Calculated properties

LDA run on monoclinic AgTlSe2 (C2/m, #12) finished: electronic DOS in a window of about ±0.4 eV centered on the Fermi energy = 0.544 states/eV per atom
r²SCAN run on FrKI2 (R-3m), -1.5% biaxial strain in the (0001) plane finished: volume per atom = 52.2 Å^3/atom
r2SCAN+rVV10 run on trigonal HfMoS3Te (P3m1, #156), +1.6% biaxial strain in the (0001) plane finished: wavenumber of the lowest-lying optical phonon at the Brillouin zone centre (negative if imaginary) = 23.35 1/cm
PBEsol run on monoclinic La2YTl3Se6 (C2/m, #12) finished: total (electronic + ionic) dielectric constant = 21.8
PET-OMAD-S (machine-learned potential) run on trigonal ScNi2P2 (P-3m1, #164) finished: GH = 59.55 GPa, polycrystalline Young's modulus (Hill) = 155.9 GPa, c11 = 223.2 GPa, c12 = 99.53 GPa, c13 = 89.40 GPa, c33 = 219.0 GPa
r²SCAN run on rhombohedral Pt6SnPb5 (R32, #155), -0.75% biaxial strain in the (0001) plane finished: electronic DOS in a window of about ±0.4 eV centered on the Fermi energy = 0.424 states/eV per atom, strain energy = 1.608 meV per atom, average in-plane normal stress (+ tensile, − compressive) = -1.541 GPa
SevenNet-0 (machine-learned potential) run on CdPb3Ga4O10 (P1) finished: wavenumber of the lowest-lying optical phonon at the Brillouin zone centre (negative if imaginary) = 20.16 1/cm
r²SCAN run on HfAlC2 (P4/mmm) finished: electronic DOS in a window of about ±0.2 eV centered on the Fermi energy = 0.581 states/eV per atom, Fermi-surface average of vF = 4.593 10⁵ m/s, GH = 117.1 GPa, polycrystalline Young's modulus (Hill) = 297.0 GPa, c11 = 391.4 GPa, c12 = 146.8 GPa